DFT results

* TaMo2C [P63/mmc]: HSE calculated band gap 0.00 eV
* La2Rh4NiPdB2 [I4/mmm], +3% uniaxial strain along [001], other dimensions held: GGA-PBEsol density of states within about 0.2 eV of the Fermi level 0.203 states/eV per atom, energy relative to the unstrained cell 11.21 meV/atom, uniaxial stress, positive in tension 7.691 GPa
* TiNiCo5 [P4/mmm], same cell size and shape as TiNiPt5: optB86b-vdW+SOC (remark: doubtful) density of states within about 0.2 eV of the Fermi level 1.688 states/eV per atom, largest spin moment on one atom 1.658 μB, largest orbital moment on one atom, in size 0.123 μB
* Ti4S5Te3 [P3m1]: r2SCAN+rVV10 volume 22.5 Å³ per atom
* TaV3P2 [I4mm]: GGA-PBEsol lowest optical phonon at the zone centre (negative if imaginary) 127.2 cm⁻¹
* MgZnSe2 [P-4m2]: SCAN+rVV10 volume 24.1 Å³ per atom
* LaIr2 [Fd-3m], on the lattice of NdIr2: HSE lowest optical phonon at the zone centre (negative if imaginary) 59.24 cm⁻¹
* Ba2O5I [C2]: r2SCAN+D3(BJ)-ATM density of states within about 0.2 eV of the Fermi level 0.514 states/eV per atom